DFT results

| crystal | space group | functional | result | experiment |
|---|---|---|---|---|
| AgCuBr2 | P-4m2 | DFT-PBEsol | Voigt–Reuss–Hill shear modulus 6.73 GPa; Hill-averaged Young's modulus 19.23 GPa; highest phonon frequency at q = 0 for the cell used in the calculation 161.9 cm-1; Poisson's ratio (Voigt–Reuss–Hill average) 0.427; longitudinal sound speed in the polycrystalline material 3.111 km/s; S-wave velocity of the polycrystalline material 1.108 km/s | - |
| LiNbO3-type lithium metatantalate | - | DFT-PBEsol | Voigt–Reuss–Hill shear modulus 91.41 GPa; Hill-averaged Young's modulus 222.3 GPa; C11 234.8 GPa; C12 50.45 GPa; C13 85.26 GPa; C33 275.0 GPa | shear modulus 92.02 GPa (trigonal, 298 K, Hill average of single-crystal elastic constants), Young's modulus 200 GPa (approximate value), C11 233 GPa (single crystal, 298 K, constant field), C12 47 GPa (single crystal, 298 K), C13 80 GPa (single crystal, 298 K, constant field), C33 276 GPa (298 K) |
| Ag2AuIn | P4/mmm | PET-OMat-S (machine-learned potential) | Voigt–Reuss–Hill shear modulus 16.09 GPa; Hill-averaged Young's modulus 45.41 GPa; C11 97.82 GPa; C12 89.82 GPa; C13 72.38 GPa; C33 101.7 GPa | - |
| AuRhNb6 | Pm-3 | PET-OMAD-S (machine-learned potential) | Voigt–Reuss–Hill shear modulus 67.56 GPa; Hill-averaged Young's modulus 180.3 GPa; highest phonon frequency at q = 0 for the cell used in the calculation 250.1 cm-1; ΔE_mix vs. Pm-3n Nb3Rh and Pm-3n Nb3Au 6.340 meV per atom; Poisson's ratio (Voigt–Reuss–Hill average) 0.335; longitudinal sound speed in the polycrystalline material 5.097 km/s | - |
| SnZrMg4O8 | P2/m | rigid-ion Morse (force field) | Voigt–Reuss–Hill shear modulus 71.34 GPa; Hill-averaged Young's modulus 183.7 GPa; highest phonon frequency at q = 0 for the cell used in the calculation 832.6 cm-1; ΔE_mix vs. Pbam Mg2ZrO4 and Pbam Mg2SnO4 1.042 meV per atom; Poisson's ratio (Voigt–Reuss–Hill average) 0.287; longitudinal sound speed in the polycrystalline material 7.264 km/s | - |
| Si7C | I-42m | DFT-PBEsol | Voigt–Reuss–Hill shear modulus 74.35 GPa; Hill-averaged Young's modulus 183.2 GPa; C11 186.4 GPa; C12 77.16 GPa; C13 77.75 GPa | - |
| W2ZrHfGe2 | I4mm | PET-OMAD-S (machine-learned potential) | Voigt–Reuss–Hill shear modulus 52.25 GPa; Hill-averaged Young's modulus 142.3 GPa; C11 196.6 GPa; C12 175.7 GPa; C13 124.4 GPa; C33 305.0 GPa | - |
| In2Ga4N2SbAs3 | P1 | DFT-PBEsol | Voigt–Reuss–Hill shear modulus 40.85 GPa; Hill-averaged Young's modulus 104.7 GPa; highest phonon frequency at q = 0 for the cell used in the calculation 590.2 cm-1; ΔE_mix vs. Imm2 Ga2InNSb2 and Imm2 Ga2InNAs2 13.11 meV per atom; Poisson's ratio (Voigt–Reuss–Hill average) 0.281; longitudinal sound speed in the polycrystalline material 4.757 km/s | - |
| Zn4GeSe5 | I4 | PET-OMAD-S (machine-learned potential) | Voigt–Reuss–Hill shear modulus 29.94 GPa; Hill-averaged Young's modulus 76.92 GPa; C11 129.5 GPa; C12 56.50 GPa; C13 30.47 GPa; C33 73.75 GPa | - |
| Mo2Ru2CN | Imm2 | PET-OMAD-S (machine-learned potential) | Voigt–Reuss–Hill shear modulus 107.6 GPa; Hill-averaged Young's modulus 287.2 GPa; Poisson's ratio (Voigt–Reuss–Hill average) 0.335; longitudinal sound speed in the polycrystalline material 6.593 km/s; S-wave velocity of the polycrystalline material 3.287 km/s; Debye temperature derived from elastic moduli 484.0 K | - |
| Cd2MgPbTeSSe2 | P1 | PET-OMat-S (machine-learned potential) | Voigt–Reuss–Hill shear modulus 9.25 GPa; Hill-averaged Young's modulus 25.01 GPa; highest phonon frequency at q = 0 for the cell used in the calculation 305.7 cm-1; ΔE_mix vs. Cm PbCd3TeSSe2 and Cm PbMg3TeSSe2 1.176 meV per atom; Poisson's ratio (Voigt–Reuss–Hill average) 0.352; longitudinal sound speed in the polycrystalline material 2.805 km/s | - |
| HgCd3SSe3 | Pm | Stillinger-Weber (force field) | Voigt–Reuss–Hill shear modulus 29.61 GPa; Hill-averaged Young's modulus 75.47 GPa; highest phonon frequency at q = 0 for the cell used in the calculation 343.6 cm-1; ΔE_mix vs. Pm Cd4SSe3 and Pm Hg4SSe3 -2.456 meV per atom; Poisson's ratio (Voigt–Reuss–Hill average) 0.274; longitudinal sound speed in the polycrystalline material 3.921 km/s | - |